crystal & system & functional & remark & quadrupole coupling C_Q of ¹⁷O [MHz] \\
\hline
amorphous InGaZnO4 of low density (5.53 g/cm³) & O atom (bonded to 1 Ga and 2 Zn; to 1 Ga and 3 Zn without the defect; 2.96 Å from the defect) at interstitial H (charge -1; as a hydroxyl; nearest metals Ga at 2.3 Å, Zn at 2.4 Å, Zn at 2.7 Å, Ga at 2.8 Å and In at 2.9 Å) & HSE06 on r2SCAN geometries & such values missed their lab check; a learned potential made the glass; metals trap two of the electrons, and in HSE06 such forms are almost never as stable as charge +1 & 4.86 \\